Calculated properties

ωB97M-V//r2SCAN+rVV10 run on adsorption system of H2S on hydroxylated Al2O3(0001) (α phase), 15.3 bridging OH nm^-2, adsorbed as the whole molecule, 0.73 per square nanometre (remark: not checked against measurements) finished: ΔE_ads (negative means binding) = -0.38 eV
RPA+rSE@PBEsol//r2SCAN+rVV10 run on acetic acid adsorbed on Si(100)-(2×1), with one Cl on each dimer atom, adsorbed as the whole molecule, 0.85 per square nanometre (remark: not checked against measurements) finished: ΔE_ads (negative means binding) = -0.36 eV